Crystal  Symmetry  Theory  Formation enthalpy [eV/atom]
In4AsN2P  Cm, no. 8  LDA  -0.03
Sr2Sc  R-3m, no. 166  HSE06  0.37
PdAs2  Pnnm, no. 58  r²SCAN  -0.33
LaPdGa2Si  Imm2  HSE06  -0.85